Calculated properties

Formula  Space group  System  Method  Remark  Result
cubic RuAl  Pm-3m  W_Al defect  PBEsol on r²SCAN geometries  not checked against measurements  dissolution energy of W with elemental bulk W and Al as reference states 0.33 eV
cubic RuSi  Pm-3m  B_i defect, B at the most stable site, with 2 Si and 4 Ru neighbors, relative to α-rhombohedral boron  RPBE on rescaled r²SCAN geometries  not checked against measurements  energy of solution ΔE_sol (ZPE not included) 2.49 eV
hydrogenated amorphous silicon carbonitride (a-SiCN:H, 21 at.% H, Si46N32C26H28 cell)  -  one HCl molecule, at the minimum-energy site of one simulation cell, centre 2.45 Å from the closest atom of the guest-free glass, closest contact H···N = 1.73 Å  r²SCAN+rVV10  not checked against measurements; the glass is a bond-switching model; bonds of the glass change; for the intact gas, which may also react with the glass; counted from a lower form of the glass  binding energy of the dissolved species in the host (free gas as zero, negative if bound) -0.58 eV; ZPE correction to the solution energy 0.04 eV
tetragonal Ta4N5  I4/m  Cu_N defect, lowest-energy inequivalent site, rich limits bounded by the elemental phases or spontaneous vacancy formation, competing compounds not considered  PBEsol on r²SCAN geometries  not checked against measurements  dissolution energy of Cu from bulk Cu (Ta-rich) 1.43 eV; dissolution energy of Cu from bulk Cu (N-rich) 3.70 eV
cubic TaC  Fm-3m  Si_C defect  DFT (r2SCAN)  not checked against measurements  Si impurity formation energy, referenced to bulk Si and diamond 4.14 eV
CuAl2  I4/mcm  Ru on Al's site  optB86b-vdW on r²SCAN geometries  not checked against measurements  dissolution energy of Ru with elemental bulk Ru and Al as reference states 0.27 eV
Ru  P63/mmc  C trapped at a vacancy, C next to 5 Ru, including the vacancy's formation, C taken from CH4 with release of H2  RPBE on rescaled r²SCAN geometries  not checked against measurements  energy of solution ΔE_sol (ZPE not included) 4.69 eV; solution energy with zero-point vibrational energy (ZPVE) evaluated at the r2SCAN level 4.15 eV
Ru atom dissolved interstitially in amorphous Ru37Ta37N26  -  relaxed from the largest voids, site-averaged  DFT (r2SCAN)  not checked against measurements; a learned potential made the glass  dissolution energy relative to bulk Ru 1.14 eV
Mo atom dissolved interstitially in amorphous Hf41Si11N48  -  relaxed from the largest voids, site-averaged  RPBE on r²SCAN geometries  not checked against measurements; a learned potential made the glass  dissolution energy relative to bulk Mo 1.44 eV
cubic TiC  Fm-3m  V_C–B complex, vacancy creation plus B insertion beside 6 Ti, B2H6 dissociating to supply B and give off H2, removed C at the pure element's chemical potential  r²SCAN+rVV10 on rescaled r²SCAN geometries  not checked against measurements  energy of solution ΔE_sol (ZPE not included) 1.37 eV; solution energy with zero-point vibrational energy (ZPVE) evaluated at the r2SCAN level 1.04 eV
amorphous SiBCN with 8 at.% H (Si28B24N54C8H10 model)  -  one CO2 molecule, at the minimum-energy site of one simulation cell, centre 2.62 Å from the closest atom of the guest-free glass, closest contact O···H = 2.07 Å  r²SCAN+rVV10  not checked against measurements; the glass is a bond-switching model; for the intact gas, which may also react with the glass  binding energy of the dissolved species in the host (free gas as zero, negative if bound) -0.34 eV; ZPE correction to the solution energy 0.03 eV
a-SiO2 after densification  -  one CO2 molecule, at the minimum-energy site of one simulation cell, centre 2.48 Å from the closest atom of the guest-free glass, closest contact C···O = 2.58 Å  PBE0-D3(BJ) on r²SCAN+rVV10 geometries  not checked against measurements; the glass is a bond-switching model  binding energy of the dissolved species in the host (free gas as zero, negative if bound) 0.05 eV